According to HSEsol, a (11-20)-oriented surface of SrPtAs in P-6m2, #187 (4.3-Å-thick slab) (remark: doubtful: it includes the strain energy of another functional's geometry) has a surface energy σ of 0.9 J/m2.

At the LDA level, a (100)-oriented surface of NbSn2 in I4/mcm, #140 (10.3-Å-thick slab) shows a density of states N(E) averaged over approximately EF ± 0.2 eV of 0.959 states/eV per atom.

According to r2SCAN, arsenic replacing phosphorus in Zr5Sn3P in P63/mcm, #193 (site fraction 1/4) has an energy of substitution of 0.6 eV.

At the MACE-MPA-0 (machine-learned potential) level, LaYSc2O6 in Pmn21, #31 shows a shear modulus (VRH average) of 77.72 GPa, a Hill-averaged Young's modulus of 199.8 GPa, a Hill-averaged Poisson ratio of 0.285, a longitudinal acoustic velocity (polycrystalline average) of 7.010 km s⁻¹, a polycrystalline transverse sound velocity of 3.842 km s⁻¹ and a Debye temperature derived from elastic moduli of 541.7 K.

At the r2SCAN level, Mg substituting for Ag in CaAu10Ag2 in P-1 (1 in 4) shows a lattice parameter along the a axis of 5.629 Å, a unit cell dimension b of 7.136 Å, a unit-cell edge length c of 7.272 Å, an avg. dopant–NN distance (10 neighbors) of 2.763 Å and a change in cell volume per atom of -0.251 %.

According to HSE06+D3(BJ), a neutral vacant oxygen site in portlandite CaH2O2 (supercell of 45 atoms) has a calculated largest energy gap near the Fermi level of 5.745 eV and a calculated HOMO-LUMO gap of 5.745 eV.

According to BEEF-vdW, Co2Cu5Al in R-3m, #166 (remark: doubtful: it includes the strain energy of another functional's geometry) has a formation energy per atom of 0.1 eV per atom.

At the PBEsol level, Ca2Ag3AuGe2S4Se4 in P2, #3 (remark: doubtful: it relaxed to a cell whose proportions differ from the given one's by over 8%) shows a cell volume per atom of 23 A^3/atom.

At the HISS level, a neutral vacant strontium site in SrZn3Ga2 in P6/mmm, #191 (supercell of 36 atoms) shows a density of states N(E) averaged over approximately EF ± 0.4 eV of 0.265 states/eV per atom.

According to SevenNet-l3i5 (machine-learned potential), indium replacing iridium in Sc2IrAg in P4/mmm, #123 (site fraction 1/8) has an energy of substitution of 1.2 eV.

According to HSE06, a thin film exposing the (010) face of Ca2PbSnO6 (thickness: approx. 12 Å, indexing: ordered cell, substitution: Se for outermost O) has an ionization potential (IP) of 7.1 eV.

At the r²SCAN+D3(BJ) level, a neutral tellurium antisite on the selenium site (site 6 of 7) in Pt3ZrTeSe7 in P3m1, #156 (supercell of 36 atoms) shows a density of states N(E) averaged over approximately EF ± 0.4 eV of 0.226 states/eV per atom.

At the r2SCAN level, yttrium replacing lanthanum in La2Rh4AgSb3 in P-4m2, #115 (site fraction 1/8) shows a lattice parameter along the a axis of 4.377 Å, a unit-cell edge length c of 11.03 Å, an avg. dopant–NN distance (16 neighbors) of 3.411 Å and a change in cell volume per atom of -0.641 %.

At the HISS level, ordered KLiS0.5Se0.5 in P4mm, #99 shows a calculated largest energy gap near the Fermi level of 4.267 eV and a calculated HOMO-LUMO gap of 4.267 eV.

According to PBEsol, a (10-10)-oriented surface of Fe6SiGe2 in P-62m, #189 (22.3-Å-thick slab) has a work function Φ of 4.7 eV.

At the r2SCAN level, Ca2Pd2TeSeO12 in C2 shows an energy of mixing ΔE_mix (reference states: CaPdSeO6 and CaPdTeO6, both in space group P312) of 2.187 meV atom⁻¹.

According to PBEsol+DMFT, bismuth replacing vanadium in VSi2 (vanadium disilicide) in P3212, #153 (site fraction 1/9) has a largest long-lived d-shell local moment in the paramagnetic state of 0.228 Bohr magnetons and a largest instantaneous d-shell magnetic moment of 1.856 Bohr magnetons.

According to PBEsol, the (11-20) surface of HgZn4STe4 in R3m (4.3 Å film) has a calculated band-gap energy of 2.2 eV.

According to LDA, a (110)-oriented surface of VNi2Zn in P4/mmm, #123 (7.2-Å-thick slab) (remark: doubtful: it includes the strain energy of another functional's geometry) has a surface energy σ of 2.6 J/m2.

According to HSE06, a (10-10)-oriented surface of Mn2ZnO6 in P-31m, #162 (12.4-Å-thick slab) has a calculated band-gap energy of 0.0 eV.

At the HSE06 level, a neutral vacant aluminum site in BaZnAlSi2 in I-4m2, #119 (25-atom supercell, referenced to the pure elements) (remark: doubtful: it includes the strain energy of another functional's geometry) shows a defect formation energy of -0.2 eV.

At the HSE06 level, AgCuF6 in P312, #149 shows a calculated largest energy gap near the Fermi level of 2.269 eV, a calculated HOMO-LUMO gap of 2.269 eV and a largest local spin magnetic moment μ_spin of 1.252 Bohr magnetons.

According to r2SCAN, a neutral Y vacancy (site 1 of 2) in NaY2AgSe4 in P2/m (32-atom cell) has a total spin moment ms of the cell of 0.957 Bohr magnetons and a largest local spin magnetic moment μ_spin of 0.154 Bohr magnetons.

According to r²SCAN+D3(BJ), a sheet of Zr2S3Se in Pmn21 (4 layers) has a calculated Eg^dir of 1.046 eV.